SmMn2Ge2 (samarium manganese germanide) (I4/mmm), (112) face; DFT (r2SCAN); E_surf 1.27 J m-2
Pt9Ag17Sb (R3m), (0001) surface; DFT (r2SCAN); E_surf 0.94 J m-2